Simulation summary

When ZrTi2B6 (R-3m) is calculated with GGA-PBE, the alloy formation enthalpy from the P6/mmm parent compounds TiB2 and ZrB2 is 40.98 meV/atom.